DFT results

formula, space group, system, functional, remark, result
ordered Cs0.5Rb0.5KPtTe2, "C2, no. 5", -, AM05, doubtful, average electron effective mass 0.43 m_e
SrAgCu, -, "(11-20) film, about 11 Å thick", r²SCAN, -, WF 3.1 eV
Sc2CuGa3, P3m1, "(11-20) surface, 4.2 Å film", PBEsol, -, mean density of states in a window of roughly ±0.2 eV centred on E_F 0.968 states/eV per atom
Ca2LuSbO6, R-3, "neutral Ca vacancy, 40-atom cell", HSE06, -, computed largest E_g near the Fermi energy 4.603 eV; computed gap between the highest occupied and lowest unoccupied levels 0.000 eV; total magnetic moment per cell 2 μB; maximum local spin moment 0.357 μB